Computed values

At the GGA-PBEsol level, a substitutional barium impurity at the gallium site in cubic AsGa (defect charge -1, Ba relaxes away from the ideal site) (remark: its small supercell probably lowers the symmetry; from a small supercell, whose images affect the defect strongly) shows a distance from Ba to As (the 3 nearest As among the neighbors of Ba and of its starting site) of 2.98 Å and a distance from Ba to As (the 4th nearest As among the neighbors of Ba and of its starting site) of 3.01 Å.